We ran r2SCAN+rVV10 on tetragonal CaLa₄Se₅ (I4/m, tetragonal) and found that its unscreened plasma frequency is 4.07 eV, its square root of the mean-square Fermi velocity is 5.97 ×10⁵ m/s, its figure of merit ρ_0λ is 18.9 ×10⁻¹⁶ Ω m², its ω_p,min is 3.77 eV, its maximum plasma energy ħω_p is 4.61 eV and its ρλ product along the best axis is 15.1 ×10⁻¹⁶ Ω m². We ran r2SCAN+rVV10 on orthorhombic CsZnSbTe₃ (Cmcm, orthorhombic) and found that its density of states at the Fermi level is 0.032 per eV per atom. We ran r2SCAN+U on trigonal CaMn(PO₄)₂ (P3̄, trigonal) and found that its bandgap pressure coefficient α_P is 31.1 meV/GPa, its theoretical derivative of the band gap with respect to ln V is -2.19 eV, its theoretical hydrostatic deformation potential of the lowest direct gap (dE/d ln V) is -2.67 eV, its log-log slope of magnetic moment versus volume is 0.22 and its bulk modulus (K) is 70.4 GPa. We ran DFT-r2SCAN on HfAu2Zn (P63/mmc) and found that its principal EFG component V_zz at the Hf site is -16.3 ×10²¹ V/m², its Hf quadrupolar asymmetry parameter η_Q is 0.00, its Hf quadrupolar coupling constant C_Q (absolute value) is 1330 MHz, its highest Hf NQR frequency is 285 MHz, its principal EFG component V_zz at the Zn site is 8.91 ×10²¹ V/m² and its Zn quadrupolar asymmetry parameter η_Q is 0.00.